Computed values

W₂GaCuO₈ (P2, #3) was studied in r²SCAN, where its E_f equals -2.02 eV per atom. Within GGA-PBEsol, MoTa₂C₃ (C2/m, #12) is found to have an E_f of -0.42 eV per atom. Within PET-OMAD-S+D3(BJ) (machine-learned potential), WSSe (P3m1, #156) is found to have an E_f of -0.79 eV per atom. Al₂YLaO₆ (R32, #155) was studied in LAK, where its E_f equals -3.63 eV per atom. Within PW91, ordered CdS₀.₅Se₀.₅ (P3m1, #156) (P3m1 ordering, 33% unlike pairs) (remark: doubtful: it includes the strain energy of another functional's geometry) is found to have an E_f of -0.62 eV per atom. Within GGA-PBEsol, Ni₇Hf₄Ge₆ (Im3̄m, #229) is found to have an E_f of -0.65 eV per atom. Within LDA, Na₂PO₈Br (P3, #143) (remark: doubtful: it includes the strain energy of another functional's geometry) is found to have an E_f of -0.97 eV per atom. Within LDA, AlLiNCl (R3m, #160) (remark: doubtful: it includes the strain energy of another functional's geometry) is found to have an E_f of -1.47 eV per atom. Within PET-OMAD-S (machine-learned potential), InBN₂ (P3m1, #156) (remark: doubtful: it includes the strain energy of another functional's geometry) is found to have an E_f of 0.44 eV per atom. Sn₂LaCsO₆ (I4̄2m, #121) was studied in GGA-PBEsol, where its E_f equals -2.07 eV per atom. Within GGA-PBE, a 2D form of Pt₃GeSe₄ is found to have an E_f of 0.03 eV per atom. In₂Pd₈Se (P4/mmm, #123) was studied in PET-OMat-S (machine-learned potential), where its E_f equals -0.40 eV per atom.